Crystal	Symmetry	Case	Method	Absolute Seebeck coefficient S(T = 900 K) at doping level N = 1e+18 cm⁻³ [μV K⁻¹]	Absolute Seebeck coefficient S(T = 900 K) at doping level N = 1e+19 cm⁻³ [μV K⁻¹]	Absolute Seebeck coefficient S(T = 900 K) at doping level N = 1e+20 cm⁻³ [μV K⁻¹]
matlockite-type strontium chlorofluoride	P4/nmm	CB electrons	r2SCAN+SOC	-566	-368	-182